Simulation summary

rev-vdW-DF2 run on adsorbate-free Cu(111) surface, ordered monolayer of the phosphonic acid C18H39O3P (R-PO(OH)2 → RPO3* + H2, R = octadecyl), 5.21 molecules per nm², 2 per cell (remark: not checked against measurements; includes a rearrangement of the surface) finished: average reaction energy per adsorbate (uncoated surface and gas as reference, negative = favourable) = -1.80 eV, reaction energy per unit area relative to the uncoated surface and gas-phase molecules (negative = favorable) = -9.4 eV/nm²
r2SCAN+rVV10 on rev-vdW-DF2 geometries run on adsorbate-free α-Al2O3(0001), ordered monolayer of the phosphonic acid C12H24F3O3P (R-PO(OH)2 → RPO3H* + H*, R = 12,12,12-trifluorododecyl, H* on a surface anion), 3.41 molecules per nm², 2 per cell (remark: not checked against measurements; protons moved, so the layer isn't quite the equation's product; includes a rearrangement of the surface) finished: average reaction energy per adsorbate (uncoated surface and gas as reference, negative = favourable) = -4.79 eV
r2SCAN+rVV10 on rev-vdW-DF2 geometries run on bare m-HfO2(001) surface, ordered monolayer of the alcohol C12H26O (R-OH → RO* + H*, R = dodecyl, H* on a surface anion), 2.53 molecules per nm², 2 per cell (remark: not checked against measurements; includes a rearrangement of the surface) finished: average reaction energy per adsorbate (uncoated surface and gas as reference, negative = favourable) = -3.28 eV